compound & system & functional & remark & result \\
\hline
anatase TiO2 with 2 Nd for Ti and 1 O vacancy in 16 formula units & lowest arrangement found, stress-free, space group P1 & r2SCAN+rVV10 & not checked against measurements & mean Nd–X distance (X = bonded atom) 2.315 Å; shortest Nd–X bond (X = any bonded atom) 2.180 Å; effective CN of Nd atoms 5.7; maximum atomic displacement of Nd relative to its ideal position 0.15 Å; mean Ti–X distance (X = bonded atom) 1.927 Å; shortest Ti–X bond (X = any bonded atom) 1.741 Å \\
ilmenite polymorph of NdInO3 & sp. gr. R-3, zero applied stress & r2SCAN+rVV10 & not checked against measurements; the ilmenite-type cell's phonons weren't tested & mean Nd–X distance (X = bonded atom) 2.372 Å; effective CN of Nd atoms 5.7; mean In–X distance (X = bonded atom) 2.197 Å; effective CN of In atoms 5.9 \\